With HSE, we obtain for a CoPt2O6(11-20) slab (P-31m, #162) (10.2 Å thick film) a largest spin moment on one atom of 3.084 μB.

With r²SCAN, we obtain for a V2SnO6(11-20) slab (P-31m, #162) (9.7 Å thick film) (remark: doubtful: the run may have ended in a false, metastable or unconverged electronic or spin state) a largest spin moment on one atom of 0.775 μB.

Calculations on the (101) surface of Pr2O2Te (I4/mmm) (3.8 Å film) with HSE yield a largest spin moment on one atom of 1.902 μB.

Calculations on a Ca atom occupying a Mg lattice site in MgGd3O (R-3m, #166) (sublattice concentration 1/6) with HSE yield a largest spin moment on one atom of 7.178 μB.

With HSE, we obtain for a neutral Np vacancy defect in NpSbTe (P4/nmm, #129) (cell size N_atoms = 24) a largest spin moment on one atom of 3.720 μB.

With HISS, we obtain for Mn2SnF6 (P-31m, #162) a largest spin moment on one atom of 4.472 μB.

Calculations on MnZnCr4S8 (F-43m, #216) with rMS-RPBEl yield a largest spin moment on one atom of 4.232 μB.

Calculations on K6MnTe4 (P6_3mc, #186) with WC yield a largest spin moment on one atom of 4.379 μB.